{"formula": "a free-standing (01-12) film of 7 cation layers cut from α (corundum, R-3c) Ga2O3", "case": "indexed on a 5.0 × 5.0 × 13.4 Å cell, bare", "xc": "r2SCAN+rVV10", "remark": "not checked against measurements", "surface stress component parallel to the 4.99 Å lattice vector (positive = tensile) [N/m]": -0.62, "surface stress perpendicular to the 4.99 Å cell edge (tensile positive) [N/m]": 0.69, "absolute shear surface stress along the 4.99 Å lattice vector [N/m]": 0.55}